DFT results

Formula & Space group & Case & Theory & Remark & Result \\
\hline
clean tungsten (110) versus OH-terminated amorphous HfO$_{2}$ (6.7 OH/nm²) & - & initial uptake of tetrakis(dimethylamido)hafnium after the inhibitor C6H6 (100 Pa; a layer with a one-molecule gap in each cell wherever it stays), gas-phase precursor at a pressure of 10 Pa & transition-state theory on r²SCAN+rVV10 (no better than guessing on published processes) & this method missed its lab check on sticking probabilities; first steps on ideal surfaces, not a film's selectivity; one patch of a glass that a learned potential made; this approach missed its lab check on selectivity; uptake on W(110) is rough & log10 uptake rate on W(110) minus log10 uptake rate on HfO$_{2}$ at 150 °C -1.3; log10 uptake rate on W(110) minus log10 uptake rate on HfO$_{2}$ at 250 °C -3.1; log10 uptake rate on W(110) minus log10 uptake rate on HfO$_{2}$ at 350 °C -4.3 \\
the reaction Al(N(CH3)2)2(acac)* → Al(N(CH3)2)2* + acac* on Al/Co-terminated CoAl(110) & - & acac: acetylacetonate & r²SCAN+rVV10//rev-vdW-DF2 & this method puts whole depositions too far uphill; the slab's lower magnetic state isn't used & reaction energy with each species adsorbed separately 0.51 eV \\
the transition state of the gas-phase reaction CH3CH2OH + Si(O)(OSiH3)3 → CH2CH2OH + Si(OH)(OSiH3)3 & - & doublet path; second reactant: a molecular model of a non-bridging oxygen, which is an Si-O radical; surface modeled: silica & ωB97X-D3(BJ) & - & r_C–H (breaking bond) 1.18 Å; bond order (Mayer) of the C–H bond undergoing cleavage 0.77; bond-forming O···H distance 1.41 Å; O–H Mayer bond order (forming bond) 0.24 \\
hafnium zirconate & Pc & defect pair of a substitutional aluminum impurity at the hafnium site and a substitutional nitrogen impurity at the oxygen site, alloy with ordered site occupancies, energetically preferred defect structure taken separately for each charge & DFT-HSE06 & not checked against measurements & relaxation volume (charge state +1, electron reservoir at the VBM) 1.7 Å³; relaxation volume in charge state +1 with the Fermi level at the conduction band minimum 3.5 Å³ \\
the gas-phase ion-pair formation e⁻ + GeMe2Cl → GeMe2⁺ + Cl⁻ + e⁻ & - & - & PBE0-D3(BJ)//ωB97X-D3(BJ) & not checked against measurements & thermodynamic threshold (T = 0 K) 7.47 eV \\
MIM structure with a monoclinic ZrO$_{2}$(010) dielectric, TiN(001) electrodes and 5.5 × 10¹⁴ cm⁻² of excess O & - & O atom (bonded to 3 Zr at 2.08 to 2.16 Å; 4.2 Å into the monoclinic ZrO2(010) from the electrode's outer plane) in a stack & PBEsol ΔSCF on r²SCAN geometries & atoms' shifts narrowly missed their lab check; one small model of the interface; the shift's zero is unsure by a few tenths of an eV & oxygen 1s binding energy minus its average over the monoclinic ZrO$_{2}$(010) region 3 to 5.5 Å away from the metal -0.31 eV; initial-state component of the O 1s binding-energy shift, referenced to the average peak position in m-ZrO$_{2}$(010) between 3 and 5.5 Å from the metal -0.27 eV; final-state contribution to the O 1s core-level shift relative to the mean line 3 to 5.5 Å from the metal in monoclinic ZrO$_{2}$(010) -0.04 eV \\
first transition state in the aqueous oxidation of the Si-Si bond of SiF-Si across the dimer of a nine-atom cage cut from Si(100) and capped with H (a cluster model of silicon) by HO2⁻ & - & 3 further explicit waters, etchant at 1 mol/L, multistep oxidation; at this point: Si-O forms and H transfer & B3LYP-D4/C-PCM & - & r(Si–Si_leaving) 2.372 Å; imaginary frequency magnitude 373 cm⁻¹; d(Si–O) of the forming bond 2.248 Å; ∠(forming bond, bond to LG) 83 ° \\
amorphous 1:3:6 indium-gallium-zinc oxide & - & O atom (bonded to 1 Ga and 2 Zn; 3.97 Å from the defect) at interstitial H (charge -1; as H on metal; nearest metals Ga at 1.6 Å, Zn at 2.0 Å, Zn at 2.1 Å, Zn at 3.2 Å and Zn at 3.3 Å) & LAK on r²SCAN geometries & such values missed their lab check; a learned potential made the glass; usually not the lowest form at this charge & nuclear quadrupole coupling constant C_Q of ¹⁷O 4.73 MHz \\
gas-phase dissociative ionization e⁻ + InCl2(NHtBu) → InCl2⁺ + NHtBu + 2 e⁻ & - & - & r²SCAN-D4//ωB97X-D3(BJ) & not checked against measurements & thermodynamic threshold (T = 0 K) 10.71 eV \\
polar orthorhombic (Pca2_1) HfO$_{2}$, Gd on 6.25% of cation sites, Ce on 3.12% of cation sites, compensating O vacancies on 1.56% of O sites & - & zero stress, one Hf$_{29}$Gd$_{2}$CeO$_{63}$ special quasirandom structure (SQS) & DFT-PBEsol & - & mean static dielectric constant at fixed strain 23.3; static k value along the long a-axis at fixed strain 20.7; ε$_{b}$ at fixed strain (static) 25.0; ε$_{cc}$(0) at fixed strain, c being the polar axis 24.2 \\
AsB$_{2}$Ir$_{5}$Mg$_{2}$ & P4/mbm & after r2SCAN structural relaxation & DFT-r2SCAN & - & a-axis ρ₀λ figure of merit in the constant-mean-free-path approximation 30.4 ×10⁻¹⁶ Ω m²; (ρ₀λ)_c, constant mean free path 9.10 ×10⁻¹⁶ Ω m²; product of bulk resistivity and electron mean free path ρ$_{0λ}$ (constant λ, conductivity averaged over directions) 17.1 ×10⁻¹⁶ Ω m² \\
amorphous In-Zn mixed oxide with a molar In-to-Zn ratio of 1:3 & - & In atom (bonded to 5 O; 2.85 Å from the defect) at interstitial H (charge +1; as a hydroxyl; nearest metals Zn at 2.3 Å, In at 2.7 Å, Zn at 2.7 Å, Zn at 2.8 Å and In at 2.8 Å) & HSE06 on r²SCAN geometries & such values missed their lab check, which had only other elements; a learned potential made the glass & C_Q(¹¹⁵In) -198 MHz \\